First-principles data

Compound & Symmetry & Case & Theory & Volume [Å3/atom] \\
\hline
VAlLiO$_3$ & C2/m & - & r2SCAN & 8.7 \\
NiMgSi & P4$_1$22 & no spin & r2SCAN & 13.4 \\
Ta2VO3 & P4/mmm & - & PBE & 11.9 \\
FeTlBr$_3$ & Immm & - & r2SCAN & 37.3 \\
Al$_2$Cs$_2$SiAs$_4$ & Ibam & - & r²SCAN+rVV10 & 28.1 \\
AgTlO$_2$ & R$\bar{3}$m & - & r2SCAN & 16.3 \\
In$_2$Ni$_3$ & P6$_3$/mmc & - & BEEF-vdW & 16.0 \\
Al$_2$NiLi$_2$O$_5$ & Cm & - & r2SCAN & 8.1 \\
CuBaAs & P$\bar{6}$m2 & - & r2SCAN & 25.0 \\
Hf$_5$Sc$_2$O$_{13}$ & P1 & - & PBE & 11.5 \\
Fe$_5$Rb$_2$O$_9$ & P$\bar{3}$m1 & - & r²SCAN+U & 13.6 \\
Na$_2$Ge & P4/nmm & - & PBE & 26.2 \\
thallous selenide & Cmc2$_1$ & - & r²SCAN+rVV10 & 31.9 \\
Hg$_3$Cs$_2$Te$_4$ & P4$_2$/mcm & - & r2SCAN & 39.1 \\
Li5CuAs2 & Pmma & - & r²SCAN+rVV10 & 15.2 \\
Y2Ni3Rh & R-3m & - & r2SCAN & 15.7 \\